First-principles data

Within DFT (r2SCAN), Ge1 La2 N5 Ta1 (Cmc2₁, #36) is found to have a Ge 4p orbital occupancy per atom of 1.2, a mean energy of the filled germanium 4p states measured from the valence band edge of -3.98 eV, a Ta 5d orbital occupancy per atom of 2.6, a mean energy of the filled tantalum 5d states measured from the valence band edge of -3.18 eV, a N 2p orbital occupancy per atom of 4.1 and a mean energy of the filled nitrogen 2p states measured from the valence band edge of -2.23 eV.
Ir2 La3 Mg1 (Ibam, #72) was studied in DFT (r2SCAN), where its volume equals 28.2 A^3/atom.
Sb2TeS2 (R-3m) was studied in r2SCAN+rVV10, where its DOS effective mass m_d* of the conduction band equals 0.66 m_0, its effective DOS N_c (T = 300 K) equals 1.3e+19 per cm³, its energy separation between the two lowest conduction bands equals 0.57 eV, its hole effective mass m_p* equals 0.53 m_0, its hole density-of-states effective mass equals 2.0 m_0 and its VB effective density of states at room temperature equals 6.9e+19 per cm³.
Within DFT (r2SCAN), Rb3Au7 (Cmmm) is found to have a density of states at the Fermi energy of 0.21 per eV per atom.
La2CuFeO6 (C2/m) was studied in r2SCAN+U shifted to the HSE06 gap, where its calculated absorption edge offset above E_g equals 0.59 eV, its E_onset (direct absorption, α = 10/μm) equals 1.97 eV, its direct contribution to the absorption coefficient at 589 nm equals 57 per μm and its ideal PCE at 0.5 μm absorber thickness (direct transitions only) equals 15.7 %.
Fr3BAs2 (C2/c) was studied in r2SCAN+rVV10, where its B 2p orbital occupancy per atom equals 2.5, its As 4s orbital occupancy per atom equals 1.6, its mean energy of the filled arsenic 4s states measured from the valence band edge equals -9.48 eV, its As 4p orbital occupancy per atom equals 4.1 and its mean energy of the filled arsenic 4p states measured from the valence band edge equals -1.37 eV.
As1 S5 Sc5 (C2/m, #12) was studied in DFT (r2SCAN), where its Drude plasma energy ħΩ_p equals 3.64 eV, its √⟨v_F²⟩ equals 5.67 ×10⁵ m/s, its product of electrical resistivity ρ and carrier mean free path λ equals 21.9 ×10⁻¹⁶ Ω m², its smallest intraband plasma frequency equals 3.16 eV, its maximum plasma frequency equals 3.95 eV and its product of resistivity and electron mean free path along the most favourable axis equals 19.0 ×10⁻¹⁶ Ω m².
Co3 Cr2 Ir3 (P6̄m2, #187) was studied in DFT (r2SCAN), where its density of states at the Fermi energy equals 0.67 per eV per atom.
Tl2AgGdI6 (P-3) was studied in r2SCAN+rVV10, where its abs(m_spin) on Gd (SOC) equals 6.98 μB and its total spin mag. moment incl. SO coupling equals 6.98 μB per formula unit.
Within r2SCAN+U, Mn1 O4 Sb1 (Pnc2, #30) is found to have an energy separation to the next valence band of the same spin of 0.17 eV.
Within hybrid DFT (HSE06), Ge1 Se1 Ti1 (P4/nmm, #129) is found to have a calculated band gap E_g of 0.00 eV.
Within r2SCAN+rVV10, Ba2SrGeO (P4/mmm) is found to have a volume of 28.9 A^3/atom.